1. monoclinic hafnium oxide, niobium substituting for hafnium, in its lowest form at each charge: hybrid DFT (HSE06) (remark: not checked against measurements) relaxation volume (charge 0) -1.5 Å³
2. HZO [Pc, no. 7], tungsten substituting for hafnium neighboring magnesium substituting for hafnium, an ordered alloy, in its lowest form at each charge: hybrid DFT (HSE06) (remark: not checked against measurements) relaxation volume (charge -1, Fermi level at the valence band top) -3.0 Å³, relaxation volume (charge -1, Fermi level at the conduction band bottom) -4.7 Å³
3. silicon, substitutional platinum atom neighboring a substitutional aluminum atom, in its lowest form at each charge: hybrid DFT (HSE06) relaxation volume (charge +1, Fermi level at the valence band top) 3.6 Å³, relaxation volume (charge +1, Fermi level at the conduction band bottom) 0.7 Å³, slope of the formation energy with tensile biaxial strain in the (001) plane (charge +1, Fermi level at the valence band top) -27 meV/%, slope of the formation energy with tensile strain under uniaxial stress along [110] (charge +1, Fermi level at the valence band top, minimum over orientations) -21 meV/%, slope of the formation energy with tensile strain under uniaxial stress along [110] (charge +1, Fermi level at the valence band top, maximum over orientations) -5 meV/%
4. wurtzite AlN [P63mc], Y on Al's site next to Zn on Al's site, in its lowest form at each charge: hybrid DFT (HSE06) (remark: not checked against measurements) relaxation volume (charge -1, Fermi level at the valence band top) 16.5 Å³, relaxation volume (charge -1, Fermi level at the conduction band bottom) 9.5 Å³, slope of the formation energy with tensile biaxial strain in the (001) plane (charge -1, Fermi level at the valence band top) -484 meV/%, slope of the formation energy with tensile strain under uniaxial stress along [100] (charge -1, Fermi level at the valence band top, minimum over orientations) -174 meV/%, slope of the formation energy with tensile strain under uniaxial stress along [100] (charge -1, Fermi level at the valence band top, maximum over orientations) -168 meV/%
5. beta-Si3N4 [P63/m], Mg on Si's site next to P on Si's site, in its lowest form at each charge: DD-r2SCAN (remark: not checked against measurements) relaxation volume (charge -1, Fermi level at the valence band top) 6.1 Å³, relaxation volume (charge -1, Fermi level at the conduction band bottom) 3.9 Å³, slope of the formation energy with tensile biaxial strain in the (001) plane (charge -1, Fermi level at the valence band top) -110 meV/%, slope of the formation energy with tensile strain under uniaxial stress along [100] (charge -1, Fermi level at the valence band top, minimum over orientations) -57 meV/%, slope of the formation energy with tensile strain under uniaxial stress along [100] (charge -1, Fermi level at the valence band top, maximum over orientations) -10 meV/%
6. θ-Al2O3 [C2/m], F on O's site next to F on O's site, in its lowest form at each charge: DFT (r2SCAN) (remark: not checked against measurements) relaxation volume (charge 0) 6.1 Å³, slope of the formation energy with tensile biaxial strain in the (001) plane (charge 0) -113 meV/%, slope of the formation energy with tensile strain under uniaxial stress along [100] (charge 0) -23 meV/%
7. 4H-SiC [P63mc], vacancy of Si next to interstitial H, in its lowest form at each charge: hybrid DFT (HSE06) (remark: not checked against measurements) relaxation volume (charge -2, Fermi level at the valence band top) 4.0 Å³, relaxation volume (charge -2, Fermi level at the conduction band bottom) 3.3 Å³, slope of the formation energy with tensile biaxial strain in the (001) plane (charge -2, Fermi level at the valence band top) -22 meV/%, slope of the formation energy with tensile strain under uniaxial stress along [100] (charge -2, Fermi level at the valence band top, minimum over orientations) -24 meV/%, slope of the formation energy with tensile strain under uniaxial stress along [100] (charge -2, Fermi level at the valence band top, maximum over orientations) 8 meV/%
8. bixbyite scandium oxide, nitrogen substituting for oxygen neighboring magnesium substituting for scandium, in its lowest form at each charge: hybrid DFT (HSE06) (remark: not checked against measurements) relaxation volume (charge +3, Fermi level at the valence band top) 8.2 Å³, relaxation volume (charge +3, Fermi level at the conduction band bottom) 12.1 Å³
9. titanium diboride [P6/mmm, no. 191], nitrogen interstitial defect, another low site, N next to 2 B and 3 Ti, 1.61 Å from the nearest ideal B site: DFT (r2SCAN) (remark: rough, from a coarse k-mesh) relaxation volume 9.3 Å³
10. zinc-blende GaAs [F-43m], interstitial Ar, in the lowest form on its migration path: hybrid DFT (HSE06) (remark: the same calculation in r2SCAN missed its lab check) relaxation volume (charge 0) 27.9 Å³
11. wurtzite GaN [P63mc], Cd on Ga's site next to P on N's site, in its lowest form at each charge: DD-r2SCAN (remark: the pair may not be bound; not checked against measurements) relaxation volume (charge -1, Fermi level at the valence band top) 22.2 Å³, relaxation volume (charge -1, Fermi level at the conduction band bottom) 16.1 Å³, slope of the formation energy with tensile biaxial strain in the (001) plane (charge -1, Fermi level at the valence band top) -452 meV/%, slope of the formation energy with tensile strain under uniaxial stress along [100] (charge -1, Fermi level at the valence band top) -152 meV/%
12. low quartz (silica), oxygen self-interstitial neighboring tin substituting for silicon, in its lowest form at each charge: DFT (r2SCAN) (remark: not checked against measurements) relaxation volume (charge 0) 26.2 Å³, slope of the formation energy with tensile biaxial strain in the (001) plane (charge 0) -79 meV/%, slope of the formation energy with tensile strain under uniaxial stress along [100] (charge 0, minimum over orientations) -51 meV/%, slope of the formation energy with tensile strain under uniaxial stress along [100] (charge 0, maximum over orientations) -21 meV/%
13. beta-Ga2O3 [C2/m], Be on Ga's site next to Zr on Ga's site, in its lowest form at each charge: hybrid DFT (HSE06) (remark: not checked against measurements) relaxation volume (charge +1, Fermi level at the valence band top) 1.7 Å³, relaxation volume (charge +1, Fermi level at the conduction band bottom) 9.2 Å³
14. cuprite (cuprous oxide), argon interstitial defect, in the lowest form on its migration path: DFT (r2SCAN) (remark: depends on the cell's size; not checked against measurements) relaxation volume (charge 0) 21.1 Å³